Simulation summary

Crystal	Symmetry	Functional	Result
DyPd2Ge (dysprosium palladium germanide)	Pnma, orthorhombic	r2SCAN meta-GGA	resistivity × MFP, worst axis 49.2 ×10⁻¹⁶ Ω m²
V-Mo-Rh compound VMo4Rh5	Pmmm, orthorhombic	r2SCAN meta-GGA	resistivity × MFP, worst axis 9.39 ×10⁻¹⁶ Ω m²
MnIrTe4 (manganese iridium telluride)	P2/m, monoclinic	r²SCAN+rVV10	resistivity × MFP, worst axis 54.2 ×10⁻¹⁶ Ω m²
Hf-Zr compound HfZr5	P6/mmm, hexagonal	r2SCAN meta-GGA	resistivity × MFP, worst axis 16.2 ×10⁻¹⁶ Ω m²
Sc-Ni-Zn compound ScNi4Zn8	I4/mmm, tetragonal	r2SCAN meta-GGA	resistivity × MFP, worst axis 14.9 ×10⁻¹⁶ Ω m²
Ag-Al compound Ag3Al4	Imm2, orthorhombic	r2SCAN meta-GGA	resistivity × MFP, worst axis 9.96 ×10⁻¹⁶ Ω m²
Pd3Se (palladium selenide)	Immm, orthorhombic	r2SCAN meta-GGA	resistivity × MFP, worst axis 14.9 ×10⁻¹⁶ Ω m²
Ba-Sr-Ag-Au compound BaSrAgAu	Amm2, orthorhombic	r2SCAN meta-GGA	resistivity × MFP, worst axis 28.4 ×10⁻¹⁶ Ω m²
Ca12MgPd5	Immm	r2SCAN meta-GGA	resistivity × MFP, worst axis 26.7 ×10⁻¹⁶ Ω m²
C2SV4Zn	P-6m2, hexagonal	r2SCAN meta-GGA	resistivity × MFP, worst axis 14.0 ×10⁻¹⁶ Ω m²
Nb-Pd-Ga compound NbPdGa	I4mm, tetragonal	r2SCAN meta-GGA	resistivity × MFP, worst axis 24.2 ×10⁻¹⁶ Ω m²
Hf2FeAg	P4/mmm	r2SCAN meta-GGA	resistivity × MFP, worst axis 20.6 ×10⁻¹⁶ Ω m²
Cr-Ni-Ir compound Cr2Ni6Ir	Fmmm, orthorhombic	r2SCAN meta-GGA	resistivity × MFP, worst axis 19.2 ×10⁻¹⁶ Ω m²
Zr3Te2	I4/mmm	r²SCAN+rVV10	resistivity × MFP, worst axis 172 ×10⁻¹⁶ Ω m²
YRuPdSi2	I-4m2	r2SCAN meta-GGA	resistivity × MFP, worst axis 18.5 ×10⁻¹⁶ Ω m²
Bi2Ge2MgPt7	I4/mmm, tetragonal	r2SCAN meta-GGA	resistivity × MFP, worst axis 32.4 ×10⁻¹⁶ Ω m²
TiRhSi2	Pnma	r2SCAN meta-GGA	resistivity × MFP, worst axis 47.1 ×10⁻¹⁶ Ω m²
V-Fe-Sn compound VFe6Sn	P4/mmm, tetragonal	r2SCAN meta-GGA	resistivity × MFP, worst axis 15.2 ×10⁻¹⁶ Ω m²; current spin polarization 57 %
Ca2PtGe2	C2/m	r2SCAN meta-GGA	resistivity × MFP, worst axis 64.3 ×10⁻¹⁶ Ω m²
HfBe2	P6/mmm	r2SCAN meta-GGA	resistivity × MFP, worst axis 10.5 ×10⁻¹⁶ Ω m²
MgPd3P2	C2/m	r2SCAN meta-GGA	resistivity × MFP, worst axis 46.7 ×10⁻¹⁶ Ω m²
Ti-Cu-Zn compound TiCuZn2	P4/mmm, tetragonal	r2SCAN meta-GGA	resistivity × MFP, worst axis 18.4 ×10⁻¹⁶ Ω m²
Ir-Pd compound IrPd5	P-6m2, hexagonal	r2SCAN meta-GGA	resistivity × MFP, worst axis 12.3 ×10⁻¹⁶ Ω m²; current spin polarization 0.0 %
ScHfZr2N	P4/mmm	r2SCAN meta-GGA	resistivity × MFP, worst axis 18.6 ×10⁻¹⁶ Ω m²
La-Y-Ni compound LaY3Ni2	C2/m, monoclinic	r2SCAN meta-GGA	resistivity × MFP, worst axis 38.3 ×10⁻¹⁶ Ω m²; current spin polarization 11 %
Y2Cu2Au	C2/m	r2SCAN meta-GGA	resistivity × MFP, worst axis 29.4 ×10⁻¹⁶ Ω m²
Sr-Y-Mg-Ni compound SrYMg2Ni8	R3m, rhombohedral	r2SCAN meta-GGA	resistivity × MFP, worst axis 18.4 ×10⁻¹⁶ Ω m²; current spin polarization 13 %
MgAu5Ge (magnesium gold germanide)	P4/mmm, tetragonal	r2SCAN meta-GGA	resistivity × MFP, worst axis 11.6 ×10⁻¹⁶ Ω m²
Pt4Sb (platinum antimonide)	Imma, orthorhombic	r2SCAN meta-GGA	resistivity × MFP, worst axis 24.7 ×10⁻¹⁶ Ω m²
Ba2La3Te6 (barium lanthanum telluride)	C2/m, monoclinic	r²SCAN+rVV10	resistivity × MFP, worst axis 55.5 ×10⁻¹⁶ Ω m²
Ta-V-Mo compound TaV5Mo6	Immm, orthorhombic	r2SCAN meta-GGA	resistivity × MFP, worst axis 8.11 ×10⁻¹⁶ Ω m²
Co2Ga2Mn2NiRh	P-4m2, tetragonal	r2SCAN meta-GGA	resistivity × MFP, worst axis 14.4 ×10⁻¹⁶ Ω m²; current spin polarization 71 %